Relaxed structures from a DFT study of the step N-H* + Hf(NMe2)4 → N-Hf(NMe2)3* + HNMe2 on amorphous Si3N4 with 4.3 NH2 and 4.3 NH per nm²

They can include metastable forms, forms that only their symmetry keeps from distorting, and reference structures, such as a clean host or a free molecule. Many lattices were held, and may come from another functional. Learned potentials proposed many of the starting structures, and made any amorphous part.

A slab (6 C, 45 H, 1 Hf, 49 N and 31 Si atoms), relaxed in r2SCAN+rVV10 with the first 39 atoms held:
132
Lattice="10.7284 0 0 0.5929 10.8538 0 0 0 23" pbc="T T F"
H 2.188 4.547 4.75
H 5.754 2.33 4.93
H 10.494 4.26 4.919
H 3.997 7.335 5.148
H 6.981 8.052 5.168
H 3.483 2.948 5.339
H 5.228 4.858 5.536
H 6.258 10.457 5.477
Si 1.007 4.578 5.648
H 1.956 8.568 5.759
H 10.335 1.802 5.928
N 3.734 6.919 6.032
Si 5.192 1.868 6.228
N 8.811 6.255 6.233
H 2.967 10.382 6.224
N 5.474 0.144 6.303
N 3.711 2.662 6.286
H 8.732 0.884 6.356
H 11.187 8.916 6.358
N 0.959 6.191 6.456
Si 7.428 7.49 6.464
N 8.138 0.096 6.578
Si 4.791 5.75 6.632
Si 2.231 7.385 6.617
N 10.335 8.554 6.769
N 1.193 3.546 7.026
Si 10.277 6.88 7.151
N 3.258 10.443 7.183
Si 10.619 2.415 7.251
N 6.178 6.616 7.272
Si 6.696 0.455 7.458
Si 2.89 3.427 7.524
Si 9.291 9.658 7.533
N 6.376 2.136 7.59
N 9.094 3.269 7.735
Si 8.696 4.95 7.664
N 7.897 8.588 7.654
N 3.942 4.813 7.887
N 2.371 7.853 8.293
N 0.537 1.141 8.328
Si 2.249 0.807 8.351
Si 3.45 9.272 8.403
N 9.779 5.99 8.538
Si 7.492 3.031 8.585
N 3.071 2.27 8.746
N 7.278 4.75 8.652
N 4.97 8.673 8.751
Si 6.625 8.938 8.75
Si 6.407 6.2 8.967
N 7.126 10.535 9.084
N 9.704 10.483 9.055
Si 3.902 5.075 9.572
N 3.378 10.584 9.555
Si 10.582 0.207 9.693
Si 1.997 7.093 9.881
N 6.896 7.66 9.916
N 4.994 6.26 9.965
N 2.296 5.341 10.058
N 7.763 2.44 10.195
Si 10.027 5.771 10.196
Si 8.469 10.293 10.223
Si 3.629 2.444 10.371
N 4.634 3.773 10.351
Si 4.784 7.932 10.351
N 10.482 4.111 10.503
N 0.409 7.042 10.521
N 1.04 9.675 10.504
N 3.103 8 10.896
N 4.698 1.237 10.968
N 10.451 1.355 11.024
Si 9.409 2.774 10.989
N 8.977 8.818 11.026
Si 4.253 10.725 11.022
Si 1.402 4.242 11.118
H 5.062 4.042 11.227
Si 10.66 8.572 11.171
Si 6.413 1.722 11.256
N 2.198 2.696 11.333
N 8.727 6.065 11.281
Si 7.881 7.534 11.333
H 6.187 9.67 11.354
N 5.229 9.314 11.461
N 7.272 0.273 11.585
H 8.462 5.279 11.87
Si 1.229 1.393 11.983
Si 2.228 9.212 11.956
N 2.313 0.007 12.12
H 8.102 10.8 12.509
N 6.219 2.749 12.612
N 8.974 3.253 12.606
N 1.312 4.848 12.738
N 0.712 8.736 12.708
H 6.826 3.533 12.797
N 6.978 7.645 12.782
H 0.59 5.537 12.912
H 5.309 2.818 13.04
H 9.814 3.495 13.124
H 4.071 6.66 13.13
H 8.471 2.562 13.153
H 2.351 6.693 13.221
H 1.246 4.106 13.427
H 0.674 8.046 13.445
H 7.487 7.153 13.515
N 0.729 1.819 13.593
N 3.276 8.608 13.554
C 3.236 7.131 13.677
Hf 5.482 8.778 13.706
H 10.626 1.331 13.906
H 1.453 1.687 14.29
H 3.752 0.726 14.402
H 5.813 5.766 14.444
N 6.157 10.519 14.489
H 7.351 0.785 14.617
H 8.156 9.867 14.609
H 2.515 10.273 14.593
H 3.3 6.822 14.722
H 5.168 1.707 14.815
C 2.732 9.222 14.782
C 4.695 0.727 14.96
C 7.517 10.683 14.965
H 1.802 8.736 15.099
N 5.718 7.632 15.416
C 5.851 6.192 15.451
H 3.438 9.142 15.622
H 6.808 5.886 15.908
H 4.467 0.633 16.037
H 5.051 5.714 16.044
H 7.568 10.687 16.066
C 5.771 8.167 16.761
H 5.698 9.257 16.753
H 6.711 7.896 17.272
H 4.949 7.779 17.388

A slab (6 C, 45 H, 1 Hf, 49 N and 31 Si atoms), relaxed in rev-vdW-DF2 with the first 39 atoms held:
132
Lattice="10.7284 0 0 0.5929 10.8538 0 0 0 23" pbc="T T F"
H 2.188 4.547 4.75
H 5.754 2.33 4.93
H 10.494 4.26 4.919
H 3.997 7.335 5.148
H 6.981 8.052 5.168
H 3.483 2.948 5.339
H 5.228 4.858 5.536
H 6.258 10.457 5.477
Si 1.007 4.578 5.648
H 1.956 8.568 5.759
H 10.335 1.802 5.928
N 3.734 6.919 6.032
Si 5.192 1.868 6.228
N 8.811 6.255 6.233
H 2.967 10.382 6.224
N 5.474 0.144 6.303
N 3.711 2.662 6.286
H 8.732 0.884 6.356
H 11.187 8.916 6.358
N 0.959 6.191 6.456
Si 7.428 7.49 6.464
N 8.138 0.096 6.578
Si 4.791 5.75 6.632
Si 2.231 7.385 6.617
N 10.335 8.554 6.769
N 1.193 3.546 7.026
Si 10.277 6.88 7.151
N 3.258 10.443 7.183
Si 10.619 2.415 7.251
N 6.178 6.616 7.272
Si 6.696 0.455 7.458
Si 2.89 3.427 7.524
Si 9.291 9.658 7.533
N 6.376 2.136 7.59
N 9.094 3.269 7.735
Si 8.696 4.95 7.664
N 7.897 8.588 7.654
N 3.942 4.813 7.887
N 2.371 7.853 8.293
N 0.532 1.142 8.342
Si 2.25 0.811 8.36
Si 3.449 9.27 8.415
Si 7.489 3.024 8.601
N 9.774 5.998 8.551
N 7.278 4.746 8.666
N 3.08 2.273 8.759
N 4.97 8.665 8.776
Si 6.629 8.945 8.768
Si 6.41 6.2 8.981
N 9.709 10.47 9.072
N 7.123 10.552 9.104
Si 3.902 5.065 9.584
N 3.367 10.583 9.581
Si 10.595 0.193 9.72
Si 1.993 7.097 9.898
N 6.897 7.664 9.946
N 5.002 6.246 9.995
N 2.289 5.331 10.07
N 7.76 2.429 10.22
Si 10.015 5.76 10.215
Si 8.469 10.299 10.253
Si 3.628 2.436 10.398
N 4.654 3.761 10.366
Si 4.8 7.924 10.39
N 10.475 4.092 10.51
N 1.053 9.654 10.539
N 0.404 7.029 10.56
N 3.111 7.988 10.933
N 4.697 1.227 11.005
Si 9.402 2.762 11.02
N 10.445 1.334 11.069
Si 1.394 4.238 11.146
N 8.966 8.818 11.073
Si 4.253 10.708 11.059
Si 10.653 8.565 11.217
Si 6.405 1.728 11.293
H 5.072 4.049 11.254
N 8.713 6.042 11.316
N 2.199 2.689 11.375
Si 7.872 7.523 11.381
H 6.21 9.673 11.409
N 5.245 9.303 11.516
N 7.264 0.27 11.631
H 8.462 5.246 11.917
Si 1.227 1.379 12.036
Si 2.235 9.189 12.014
N 2.915 10.846 12.181
N 8.967 3.26 12.647
H 8.119 10.798 12.559
N 6.206 2.768 12.656
H 6.814 3.565 12.836
N 1.283 4.848 12.775
N 6.973 7.62 12.845
N 0.701 8.731 12.765
H 0.541 5.53 12.945
H 5.287 2.836 13.086
H 8.452 2.57 13.203
H 9.819 3.493 13.169
H 4.07 6.621 13.173
H 2.335 6.654 13.276
H 1.233 4.101 13.473
H 0.649 8.033 13.509
H 7.482 7.096 13.569
N 3.275 8.574 13.623
N 0.725 1.816 13.657
C 3.232 7.091 13.732
Hf 5.487 8.766 13.777
H 10.616 1.321 13.974
H 1.458 1.68 14.358
H 3.746 0.7 14.484
H 5.8 5.725 14.492
N 6.172 10.509 14.574
H 7.366 0.798 14.682
H 8.187 9.868 14.673
H 2.511 10.246 14.673
H 3.298 6.77 14.784
H 5.166 1.711 14.863
C 2.717 9.182 14.854
C 4.702 0.721 15.035
C 7.539 10.686 15.037
H 1.77 8.699 15.155
C 5.85 6.15 15.508
N 5.72 7.595 15.483
H 3.415 9.084 15.709
H 6.82 5.837 15.958
H 4.487 0.646 16.125
H 5.051 5.666 16.114
H 7.601 10.693 16.146
C 5.794 8.122 16.836
H 5.723 9.221 16.838
H 6.748 7.842 17.335
H 4.974 7.728 17.477

A slab (6 C, 45 H, 1 Hf, 49 N and 31 Si atoms), relaxed in PBEsol with the first 39 atoms held:
132
Lattice="10.7284 0 0 0.5929 10.8538 0 0 0 23" pbc="T T F"
H 2.188 4.547 4.75
H 5.754 2.33 4.93
H 10.494 4.26 4.919
H 3.997 7.335 5.148
H 6.981 8.052 5.168
H 3.483 2.948 5.339
H 5.228 4.858 5.536
H 6.258 10.457 5.477
Si 1.007 4.578 5.648
H 1.956 8.568 5.759
H 10.335 1.802 5.928
N 3.734 6.919 6.032
Si 5.192 1.868 6.228
N 8.811 6.255 6.233
H 2.967 10.382 6.224
N 5.474 0.144 6.303
N 3.711 2.662 6.286
H 8.732 0.884 6.356
H 11.187 8.916 6.358
N 0.959 6.191 6.456
Si 7.428 7.49 6.464
N 8.138 0.096 6.578
Si 4.791 5.75 6.632
Si 2.231 7.385 6.617
N 10.335 8.554 6.769
N 1.193 3.546 7.026
Si 10.277 6.88 7.151
N 3.258 10.443 7.183
Si 10.619 2.415 7.251
N 6.178 6.616 7.272
Si 6.696 0.455 7.458
Si 2.89 3.427 7.524
Si 9.291 9.658 7.533
N 6.376 2.136 7.59
N 9.094 3.269 7.735
Si 8.696 4.95 7.664
N 7.897 8.588 7.654
N 3.942 4.813 7.887
N 2.371 7.853 8.293
N 0.528 1.141 8.334
Si 2.244 0.81 8.352
Si 3.441 9.272 8.419
N 9.777 5.994 8.547
Si 7.494 3.025 8.591
N 7.277 4.747 8.661
N 3.076 2.27 8.751
N 4.97 8.675 8.765
Si 6.627 8.949 8.761
Si 6.406 6.202 8.975
N 9.716 10.46 9.067
N 7.131 10.553 9.096
Si 3.905 5.063 9.582
N 3.356 10.587 9.576
Si 10.597 0.192 9.711
Si 2.004 7.098 9.893
N 6.881 7.672 9.948
N 5.001 6.249 9.988
N 2.294 5.335 10.069
N 7.765 2.42 10.202
Si 10.018 5.764 10.211
Si 8.473 10.289 10.242
Si 3.622 2.435 10.386
N 4.654 3.755 10.355
Si 4.815 7.932 10.375
N 10.475 4.096 10.506
N 0.413 7.027 10.549
N 1.056 9.657 10.536
N 3.121 7.999 10.914
N 4.691 1.227 10.992
Si 9.401 2.763 11
Si 4.243 10.711 11.05
N 10.443 1.338 11.051
Si 1.394 4.244 11.136
N 8.973 8.813 11.066
H 5.095 4.009 11.244
Si 10.661 8.559 11.208
Si 6.403 1.717 11.256
N 8.717 6.049 11.309
N 2.196 2.695 11.358
Si 7.871 7.527 11.376
H 6.208 9.698 11.397
N 5.242 9.314 11.501
N 7.243 0.252 11.609
H 8.481 5.242 11.906
Si 1.225 1.388 12.01
Si 2.236 9.194 11.991
N 2.314 0.002 12.171
H 8.107 10.804 12.544
N 6.222 2.77 12.604
N 8.959 3.263 12.619
N 0.715 8.719 12.75
H 6.851 3.553 12.784
N 1.292 4.856 12.763
N 6.962 7.635 12.83
H 0.54 5.536 12.908
H 5.327 2.812 13.087
H 9.821 3.45 13.149
H 4.109 6.658 13.142
H 8.411 2.58 13.155
H 2.373 6.635 13.253
H 1.185 4.083 13.434
H 0.688 8.009 13.484
N 0.718 1.853 13.62
H 7.463 7.122 13.567
N 3.272 8.587 13.585
C 3.261 7.114 13.702
Hf 5.474 8.777 13.748
H 10.62 1.344 13.943
H 1.456 1.736 14.32
H 3.72 0.663 14.514
H 5.794 5.756 14.501
H 7.341 0.804 14.637
H 8.174 9.872 14.631
H 2.513 10.259 14.619
N 6.161 10.504 14.555
H 5.144 1.703 14.803
H 3.345 6.804 14.757
C 2.723 9.194 14.806
C 4.702 0.708 15.021
C 7.523 10.687 14.998
H 1.776 8.713 15.116
C 5.821 6.196 15.513
N 5.711 7.634 15.465
H 3.427 9.102 15.662
H 6.774 5.878 15.996
H 4.536 0.663 16.122
H 5.001 5.727 16.105
H 7.6 10.699 16.108
C 5.786 8.177 16.801
H 5.746 9.281 16.785
H 6.727 7.878 17.317
H 4.949 7.818 17.444
